Computed values

## free-standing (011) slab of polar orthorhombic (Pca21) Hf₀.₅Zr₀.₅O₂ with 3 cation layers, polar axis c, Hf and Zr in alternate planes, bare, faces named by its polarization as cut
r²SCAN+rVV10 results
remark: not checked against measurements; the film left that phase as it relaxed, and what it became depends on the search
surface excess energy per unit area relative to the parent crystal, averaged over both sides: 1.734 J/m2
relative energy with the bulk monoclinic (P21/c) phase set to zero: 1390.8 meV per cation
E_vac(P+ face) − E_vac(P− face): -1.42 eV